We ran r²SCAN on niobium titanium carbide (Nb2Ti3C5) in C2/m, No. 12 and found that its minimum interatomic distance is 2.133 angstrom.
When yttrium niobium carbide (Y2Nb2C3) in C2/m, No. 12 is calculated with r²SCAN, the minimum interatomic distance is 2.143 angstrom.
We ran PBEsol on AuSnSbTe3 in P21/m, No. 11 and found that its minimum interatomic distance is 2.742 angstrom.
When MoSi2O6 in C2/c, No. 15 is calculated with HSE06, the minimum interatomic distance is 1.595 angstrom.
We ran HSE06 on lithium thallium zinc selenide (LiTlZnSe2) in C2/m, No. 12 and found that its minimum interatomic distance is 2.490 angstrom.
We ran r²SCAN on intermetallic La3IrPt in C2/m, No. 12 and found that its minimum interatomic distance is 2.835 angstrom.
When indium gallium aluminum sulfide (In2GaAlS6) in C2/c, No. 15 is calculated with HSE06, the minimum interatomic distance is 2.261 angstrom.
We ran r²SCAN on intermetallic Ta6Nb5 in C2/m, No. 12 and found that its minimum interatomic distance is 2.800 angstrom.
When Cd3Hg2Se2Te3 in Cm, No. 8 is calculated with HSE06, the minimum interatomic distance is 2.661 angstrom.
When Ti2GeO6 in C2/c, No. 15 is calculated with PBEsol, the minimum interatomic distance is 1.748 angstrom.
We ran PBEsol on intermetallic Fe2Pt2Ni3 in C2/m, No. 12 and found that its minimum interatomic distance is 2.527 angstrom.
When platinum silver oxide (PtAgO2) in P2/m, No. 10 is calculated with r²SCAN, the minimum interatomic distance is 2.021 angstrom.